Calculated properties

trigonal Sn$_3$SSe$_3$Te$_2$ [P3m1, trigonal]
functional: r2SCAN+D3(BJ)
lowest optical phonon at the zone centre (negative if imaginary): 17.84 cm⁻¹

In4GaP3Sb2 [R3m], at 2 GPa
functional: r2SCAN
change in volume: -3.292 %